compound; symmetry; system; functional; remark; result
(111) surface of TiN with a full oxygen overlayer where the next nitrogen layer would lie and hydrogen on every third oxygen atom; -; "surface O atom (bonded to 3 Ti; accepting an H bond from N; 0.1 Å below the adsorbate-free surface's top heavy atom; one of 3 alike) beside reacted Mo(NMe2)4 (turned into C8H27MoN4 (with H3 from the slab, on O)), coverage 1.08 per nm²"; PBEsol ΔSCF on r2SCAN+rVV10 geometries; "its lab check passed, but had no case like this; an idealized termination; other products may be lower"; BE(O 1s) relative to the Fermi edge with single-line experimental calibration 530.29 eV
heterogeneous reaction MoCl₄(gas) + 6 SiH₂I₂(gas) → MoSi₂(solid) + SiCl₄(gas) + 3 SiI₄(gas) + 6 H₂(gas); -; -; RPBE//rev-vdW-DF2; this method missed its lab check, putting depositions too far uphill; "electronic energy of reaction -3.06 eV; Gibbs free energy change at 200 °C for gaseous reactants and products each at 1 bar -3.86 eV; Gibbs free energy change at 300 °C for gaseous reactants and products each at 1 bar -3.99 eV; Gibbs free energy change at 400 °C for gaseous reactants and products each at 1 bar -4.14 eV"
H⁺-consuming reaction of aqueous [GeCl(OH)₄]⁻ with Cl⁻ yielding [GeCl₂(OH)₃]⁻ + H₂O; -; -; PBE0-D3(BJ)/SMD//B3LYP-D4 with no outer waters and a literature proton hydration energy; not checked against measurements, and ωB97M-V/SMD's mean absolute error on binding constants is 8.1 log units; log K value for the reaction at 25 °C 9.1
surface reaction AlFI_ads → AlF_ads + I_ads on NiAl(110), Al/Ni termination; -; -; harmonic transition-state theory on optB88-vdW//rev-vdW-DF2; the same calculation in rev-vdW-DF2 missed its lab check on barriers; "log10(k_f/s⁻¹) at 200 °C 10.6; log10(k_f/s⁻¹) at 300 °C 11.0; log10(k_f/s⁻¹) at 400 °C 11.3; log10 of the reverse rate constant in s⁻¹ at 300 °C, per site at unit coverages 10.9"
a-Si₃N₄ surface model with NH₂ and NH terminations (areal densities of 4.3 and 4.3 nm⁻², respectively); -; band of the scissor of NH2 bonded to Si (5 modes per cell), 1.2 nm² cell; r2SCAN+rVV10; "such values missed their lab check in r2SCAN+rVV10; one small patch, and a learned potential made the glass"; "ω_harm (lowest mode of the band) 1531 cm^-1; highest harmonic normal-mode frequency within the band 1593 cm^-1; harmonic wavenumber for polarization perpendicular to the surface 1569 cm^-1; ν̃_harm for in-plane polarised light 1540 cm^-1"
monoclinic HfO2; P21/c; Br on O's site, on the O site with 3 Hf neighbours at a mean 2.08 Å, net spin 1 μB at charge 0 and 0 μB at charge -1; DFT (r2SCAN); "one charge would lose its carrier to a band; such energies were too low in their lab check"; vertical photoionisation energy for electron release from charge state -1 0.49 eV
hydrogenated amorphous silicon carbonitride (SiCN:H) with 21% H (modelled as Si46N32C26H28); -; reaction Si-H + HF → Si-F + H2 of one molecule with one Si-H bond, at one 1.49 Å bond picked as typical, with the attacked Si bonded to H at 1.49, N at 1.80, C at 1.88 and C at 1.96 Å, and the leaving H to 1 Si; rev-vdW-DF2 on r2SCAN+rVV10 geometries; "the same calculation in r2SCAN+rVV10 missed its lab check on reaction energies; the glass is a bond-switching model; this glass's gap and easiest reactions may be those of defects"; reaction energy ΔE (from the isolated molecule and bare glass, byproduct released as gas, negative if favorable) -1.41 eV
amorphous SiO2 with 4.1 OH per nm²; -; "reaction Mo(CO)6 → Mo(CO)5* + CO at a full inhibitor layer of CF3COOH (bound by CF3COOH + OH* → C2O2F3* + H2O; 3.4 per nm²), less one molecule per cell,, 1.45 nm² cell, gas at 10 Pa"; transition-state theory on ωB97M-V//r2SCAN+rVV10; "not checked against measurements; one patch of a glass that a learned potential made; the slab has a lower form; with estimated vibrations"; "log10 of net reaction events per site per second at 150 °C, disregarding competing reactions -8.7; log10 of net reaction events per site per second at 250 °C, disregarding competing reactions -7.1; log10 of net reaction events per site per second at 350 °C, disregarding competing reactions -6.0"
bare Cu(111) versus methylated amorphous SiO2 (a model of SiOCH), with 2.8 Si-CH3 and 1.4 OH per nm²; -; initial uptake of AlCl3 with no inhibitor, precursor at 10 Pa; transition-state theory on rev-vdW-DF2//r2SCAN+rVV10 (no better than guessing on published processes); "this method missed its lab check on sticking probabilities; first steps on ideal surfaces, not a film's selectivity; one patch of a glass that a learned potential made; the limits are for a further step that takes 1 s or no time; the slab may have a lower form; this approach missed its lab check on selectivity; uptake on Cu(111) may be too high"; "lower bound on log10 of the ratio of uptake rates, Cu(111) to SiOCH, at 150 °C -3.7; lower bound on log10 of the ratio of uptake rates, Cu(111) to SiOCH, at 250 °C -6.0; lower bound on log10 of the ratio of uptake rates, Cu(111) to SiOCH, at 350 °C -7.4; log10(uptake rate on Cu(111) / uptake rate on SiOCH) at 150 °C, upper limit 0.0; log10(uptake rate on Cu(111) / uptake rate on SiOCH) at 250 °C, upper limit 0.0; log10(uptake rate on Cu(111) / uptake rate on SiOCH) at 350 °C, upper limit 0.2"
the gas-phase dissociative electron attachment e⁻ + FeI(CO)2 → Fe(CO)2⁻ + I; -; -; ωB97M-V//ωB97X-D3(BJ); "not checked against measurements; a ground state's spin is unsure; spin-contaminated"; reaction threshold energy from thermochemistry at 0 K 2.16 eV
gaseous RuCp(CO)2; -; name: dicarbonyl(cyclopentadienyl)ruthenium; binary-encounter-Bethe (BEB) theory on Hartree-Fock orbitals with an ωB97M-V threshold; "not checked against measurements; Hartree-Fock's electronic state may differ from DFT's"; "ionization rate constant K_iz for Maxwellian electrons at T_e = 2 eV 7.7e-16 m³/s; ionization rate constant K_iz for Maxwellian electrons at T_e = 3 eV 4.8e-15 m³/s; ionization rate constant K_iz for Maxwellian electrons at T_e = 5 eV 2.7e-14 m³/s; ionization rate constant K_iz for Maxwellian electrons at T_e = 10 eV 1.3e-13 m³/s"
amorphous In-Ga-Zn-O (In:Ga:Zn = 1:1:4); -; "O atom (bonded to 1 Ga and 3 Zn; 2.83 Å from the defect) at interstitial H (charge -1; as H on metal; nearest metals Zn at 1.7 Å, Zn at 1.8 Å, Zn at 2.4 Å, Zn at 2.6 Å and Zn at 2.6 Å)"; DFT (r2SCAN); "not checked against measurements; a learned potential made the glass; usually not the lowest form at this charge; without the cell's charged background, about 0.2 eV higher per unit of positive charge; with the core hole its sign may differ"; "initial-state O 1s binding energy relative to the average for oxygen in the defect-free film 0.22 eV; O 1s binding energy shift without final-state effects, relative to the same atom in the absence of the defect 0.20 eV"